Calculated properties

At the r2SCAN level, Pd on Si's site in β-Si3N4 in P63/m (net spin 2 μB at charge -2 and 1 μB at charge -3) (remark: one vibration describes it poorly; such barriers missed their lab check, and real ones can be far lower) shows a classical barrier for hole capture at charge state -3 (configuration-coordinate diagram) of 2.36 eV and a nonradiative hole capture barrier in the Marcus approximation, charge state -3 before capture of 0.94 eV. According to HISS, a F interstitial defect adjacent to a H interstitial defect (F(i)–H(i)) in monoclinic hafnium dioxide (net spin 1 μB at charge +1 and 0 μB at charge 0) (remark: such barriers missed their lab check, and real ones can be far lower) has an Eb,n (classical, CC diagram, q = +1 before capture) of 1.69 eV and a Marcus barrier height for electron trapping at the defect with charge +1 of 1.73 eV. At the DD-r2SCAN level, substitutional Ag (Ag(Ge)) in germanium-I (net spin 0 μB at charge +1 and 1 μB at charge 0) (remark: the spin is unsure; depends on the cell's size; from an extrapolated curve; such barriers missed their lab check, and real ones can be far lower) shows a classical barrier for hole capture at charge state 0 (configuration-coordinate diagram) of 0.04 eV. According to HSE06, N incorporated on the O sublattice (N(O)) in alpha-quartz silicon dioxide in P3221 (net spin 1 μB at charge 0 and 0 μB at charge -1) (remark: such barriers missed their lab check, and real ones can be far lower) has an Eb,n (classical, CC diagram, q = 0 before capture) of 1.38 eV, a Marcus barrier height for electron trapping at the defect with charge 0 of 1.43 eV and a nonradiative hole capture barrier in the Marcus approximation, charge state -1 before capture of 1.10 eV. At the DD-r2SCAN level, W on Ga's site in InGaZnO4 in P2/m (with its cations ordered, net spin 0 μB at charge +3 and 1 μB at charge +2) (remark: from an extrapolated curve; such barriers missed their lab check, and real ones can be far lower) shows an Eb,n (classical, CC diagram, q = +3 before capture) of 0.02 eV. At the HSE06 level, the Ge–vacancy pair (Ge(Si)–V(Si)) in silicon-I (net spin 1 μB at charge -1 and 0 μB at charge -2, in a metastable form at charge -1) (remark: one vibration describes it poorly; such barriers missed their lab check, and real ones can be far lower) shows an Eb,n (classical, CC diagram, q = -1 before capture) of 0.07 eV, a Marcus barrier height for electron trapping at the defect with charge -1 of 0.02 eV and a nonradiative hole capture barrier in the Marcus approximation, charge state -2 before capture of 0.44 eV. According to HISS, Li incorporated on the Ga sublattice (Li(Ga)) in beta-gallia (on the Ga site with 6 O neighbours at a mean 2.00 Å, net spin 1 μB at charge -1 and 0 μB at charge -2, in a metastable form at charge -1) (remark: the host also self-traps holes; from an extrapolated curve; such barriers missed their lab check, and real ones can be far lower) has a classical barrier for hole capture at charge state -2 (configuration-coordinate diagram) of 0.13 eV. According to r2SCAN, As on Si's site next to a vacancy of C in 4H-SiC in P63mc (on the hexagonal site of Si and the quasi-cubic site of C, net spin 1 μB at charge 0 and 0 μB at charge -1) (remark: such barriers missed their lab check, and real ones can be far lower) has an Eb,n (classical, CC diagram, q = 0 before capture) of 0.01 eV, a Marcus barrier height for electron trapping at the defect with charge 0 of 0.00 eV and a nonradiative hole capture barrier in the Marcus approximation, charge state -1 before capture of 1.14 eV. At the HSE06 level, Mn incorporated on the Si sublattice (Mn(Si)) in zinc-blende Si0.5Ge0.5 (an ordered alloy, net spin 4 μB at charge -1 and 5 μB at charge -2) (remark: the carrier changes its orbital on the way; such barriers missed their lab check, and real ones can be far lower) shows an Eb,n (classical, CC diagram, q = -1 before capture) of 0.27 eV, a Marcus barrier height for electron trapping at the defect with charge -1 of 0.31 eV and a nonradiative hole capture barrier in the Marcus approximation, charge state -2 before capture of 0.99 eV. According to HISS, Si incorporated on the Ga sublattice adjacent to a N monovacancy (Si(Ga)–V(N)) in wurtzite gallium(III) nitride (net spin 0 μB at charge +2 and 1 μB at charge +1) (remark: the pair isn't bound at some charges; such barriers missed their lab check, and real ones can be far lower) has an Eb,n (classical, CC diagram, q = +2 before capture) of 0.13 eV, a Marcus barrier height for electron trapping at the defect with charge +2 of 0.12 eV, a classical barrier for hole capture at charge state +1 (configuration-coordinate diagram) of 1.65 eV and a nonradiative hole capture barrier in the Marcus approximation, charge state +1 before capture of 1.39 eV. According to DD-r2SCAN, an oxygen divacancy (V(O)–V(O)) in bixbyite indium sesquioxide in Ia-3 (net spin 1 μB at charge +3 and 0 μB at charge +2, in a metastable form at charge +3) (remark: one charge is never the lowest (negative U); the pair isn't bound at some charges; from an extrapolated curve; such barriers missed their lab check, and real ones can be far lower) has an Eb,n (classical, CC diagram, q = +3 before capture) of 0.61 eV. According to HSE06, Te incorporated on the O sublattice (Te(O)) in monoclinic zirconium oxide in P21/c (on the O site with 4 Zr neighbours at a mean 2.21 Å, net spin 1 μB at charge +5 and 0 μB at charge +4, in a metastable form at charge +5) (remark: it has rearranged away from the named sites; one charge is never the lowest (negative U); an unsure charge correction; the host also self-traps holes; such barriers missed their lab check, and real ones can be far lower) has a classical barrier for hole capture at charge state +4 (configuration-coordinate diagram) of 0.00 eV and a nonradiative hole capture barrier in the Marcus approximation, charge state +4 before capture of 0.00 eV.